Calculated properties

Crystal  Space group  Functional  BTE-calculated a-axis lattice thermal conductivity κL at T = 300 K at the HSE06 level [W/m·K]  Phononic thermal conductivity κph parallel to the crystallographic b axis at 300 K from the BTE at the HSE06 level [W/m·K]  c-axis lattice thermal conductivity at 300 K from the Boltzmann transport equation with HSE06 [W/m·K]  Thermal-conductivity-weighted median phonon mean free path at 300 K from HSE06 BTE calculations [nm]  Directionally averaged lattice thermal conductivity κL of the isotopically pure crystal at 300 K from the HSE06 phonon BTE [W/m·K]  Four-phonon scattering fraction for heat-carrying phonons at 300 K (BTE, HSE06) [%]
KAgZrTe3  P21/m  HSE06 hybrid DFT  0.45  1.50  0.64  13.1  0.94  10.5
cubic La2O3  Ia-3  HSE06 hybrid DFT  6.37  6.37  6.37  98.1  6.38  2.7